Simulation summary

compound & symmetry & theory & remark & phonon-limited resistivity at 373 K (along a) [μΩ cm] & phonon-limited resistivity at 373 K (along c) [μΩ cm] & phonon-limited resistivity at 373 K (averaged over directions) [μΩ cm] \\
\hline
tetragonal YCo$_2$B$_2$ & I4/mmm & r2SCAN+SOC + Boltzmann transport & the same calculation in r2SCAN missed its lab check & 19.8 & 13.0 & 16.9 \\
hexagonal Laves phase ScRu$_2$ & - & PBEsol + Boltzmann transport & the same calculation in r2SCAN missed its lab check; the mean free path is too short for Boltzmann transport to be reliable & 88.1 & 50.6 & 70.7 \\